formula	space group	method	result
Ba2Rh3Sn	R-3m, rhombohedral	r2SCAN	mean Bader charge (Ba) 1.10 e; mean Bader charge (Rh) -0.76 e; mean Bader charge (Sn) 0.07 e
Pt3Cu4	R-3, rhombohedral	r2SCAN	energy of formation -0.14 eV/atom